When orthorhombic Zn2SO (Pmc21) is calculated with PET-MAD-S 1.6 (machine-learned potential), the ΔH_mix relative to ZnO (P63mc) and ZnS (P63mc) is 74.39 meV per atom.